{"compound": "ZnSn₅O₆", "space_group": "Pmm2", "system": "sheet, number of layers: 2", "method": "PBE+D3(BJ)", "remark": "doubtful", "ionization potential [eV]": 4.1}
{"compound": "AlGa₂P₂Sb", "system": "(11-20) film, ~8 Å thick, indexed on the ordered crystal's axes, outermost Sb replaced by Bi", "method": "HSE06@PBE", "ionization potential [eV]": 5.1}
{"compound": "ordered W₀.₅Mo₀.₅Se₂", "space_group": "Pmma", "system": "sheet, number of layers: 2", "method": "HSE", "ionization potential [eV]": 5.4}
{"compound": "GaBO₂S", "space_group": "Ima2", "system": "(010) surface, 9.0 Å thin film", "method": "GGA-PBEsol", "ionization potential [eV]": 6.3}
{"compound": "AlAs", "system": "(110) surface, 10.1 Å thin film", "method": "HSEsol", "ionization potential [eV]": 5.8, "experiment": "AlAs (F-43m): ionisation energy 6 eV"}
{"compound": "Sc₂AlN₃", "space_group": "I4/mmm", "system": "(001) surface, 19.6 Å thin film", "method": "DFT-LDA", "ionization potential [eV]": 3.4}
{"compound": "GaIn₂Sb₂As", "space_group": "Imm2", "system": "(010) surface, 13.3 Å thin film", "method": "HSEsol", "ionization potential [eV]": 4.8}
{"compound": "BiSbSeTe2", "space_group": "R3m", "system": "sheet, 1 layer", "method": "PBE+D3", "ionization potential [eV]": 5.1}
{"compound": "GeS₂-II", "system": "(110) surface, 5.9 Å thin film", "method": "rev-vdW-DF2", "ionization potential [eV]": 6.3}
{"compound": "ordered SnSe₀.₇₅S₁.₂₅", "space_group": "Cm", "system": "sheet, number of layers: 2", "method": "r²SCAN", "remark": "doubtful", "ionization potential [eV]": 6.6}
{"compound": "zinc-blende Si₀.₅Ge₀.₅", "space_group": "F-43m", "system": "(110) surface, film thickness: 6.0 Å, termination: H", "method": "GGA-PBE", "ionization potential [eV]": 4.7}
{"compound": "1T-HfSe₂", "space_group": "P-3m1", "system": "sheet, number of layers: 2", "method": "GGA-PBE", "ionization potential [eV]": 5.4}